amorphous Si3N4 surface with 4.3 NH2 nm⁻² and 4.3 NH nm⁻², (1-ethyl-1,4-cyclohexadiene)(ethylbenzene)ruthenium adsorbed on a full inhibitor layer of acetic acid (bound by AcOH + NH2* → C2H3O2* + NH3; 4.3 per nm²), less one molecule per cell,, slab cell with a surface area of 1.16 nm² | transition-state theory on HSE06-D3(BJ)//r2SCAN+rVV10 (remark: not checked against measurements; crowded by its periodic images; one patch of a glass that a learned potential made; the slab has a lower form; with estimated vibrations) | Arrhenius activation energy of molecular desorption at 250 °C: 0.89 eV | base-10 logarithm of the rate constant for desorption of the intact molecule in s⁻¹ at 150 °C: 8.4 | base-10 logarithm of the rate constant for desorption of the intact molecule in s⁻¹ at 250 °C: 10.5 | base-10 logarithm of the rate constant for desorption of the intact molecule in s⁻¹ at 350 °C: 11.8